Simulation summary

Zr4Se5S in C2/m was studied in r2SCAN meta-GGA, where its formation enthalpy equals -1.59 eV per atom.

BaSrPtAu in P3m1 was studied in r2SCAN meta-GGA, where its formation enthalpy equals -0.81 eV per atom.

Within r2SCAN meta-GGA, CoRh9Pt2 in P4/mmm is found to have a formation enthalpy of -0.01 eV per atom.

Au4SnGe in P-1 was studied in r2SCAN meta-GGA, where its formation enthalpy equals 0.06 eV per atom.